First-principles data

amorphous HfO₂ with 6.7×10¹⁴ OH/cm², reaction [C4H9S]* + Hf(MeCp)2Me2 → Me* + [C4H9S]Hf(MeCp)2Me (Hf(MeCp)2Me2 = dimethylbis(methylcyclopentadienyl)hafnium) at a full inhibitor layer of butanethiol (bound by BuSH + OH* → C4H9S* + H2O; 3.3 per nm²), in-plane cell area 1.19 nm²
functional: r²SCAN+rVV10
remark: an unconfirmed saddle; one patch of a glass that a learned potential made
min of the two reacting Hf-S distances at the TS: 2.73 Å
reacting Hf-S distance at the transition state (longer of two): 3.42 Å
min of the two reacting C-Hf distances at the TS: 2.47 Å
reacting C-Hf distance at the transition state (longer of two): 2.54 Å

bare Cu(111), reaction [CH3S]* + HfCp(NMe2)3 → NMe2* + [CH3S]Hf(C5H5)(NMe2)2 (HfCp(NMe2)3 = (cyclopentadienyl)tris(dimethylamido)hafnium) at a full inhibitor layer of methanethiol (bound by MeSH → CH3S* + ½ H2; 6.1 per nm²), less one molecule per cell,, 1.48 nm² cell
functional: r²SCAN+rVV10
length of the reacting Hf–S bond in the transition-state structure: 2.62 Å
length of the reacting Hf–N bond in the transition-state structure: 3.69 Å
length of the reacting N–Cu bond in the transition-state structure: 1.95 Å

bare W(110), reaction [CH3S]* + HfCl4 → Cl* + [CH3S]HfCl3 at a full inhibitor layer of methanethiol (bound by MeSH → CH3S* + ½ H2; 8.1 per nm²), less one molecule per cell,, 1.48 nm² cell
functional: r²SCAN+rVV10
remark: the reference layer relaxed to a lower form
length of the reacting Hf–S bond in the transition-state structure: 3.49 Å
length of the reacting Hf–Cl bond in the transition-state structure: 2.37 Å
length of the reacting Cl–W bond in the transition-state structure: 4.03 Å

clean Ru(0001), reaction [C4H9S]* + HfI4 → I* + [C4H9S]HfI3 at a full inhibitor layer of butanethiol (bound by BuSH → C4H9S* + ½ H2; 5.7 per nm²), in-plane cell area 1.57 nm²
functional: r²SCAN+rVV10
remark: an inhibitor lifts off the surface, over an unknown barrier; includes a rearrangement of the surface
length of the reacting Hf–S bond in the transition-state structure: 2.34 Å
length of the reacting Hf–I bond in the transition-state structure: 4.02 Å
length of the reacting I–Ru bond in the transition-state structure: 3.53 Å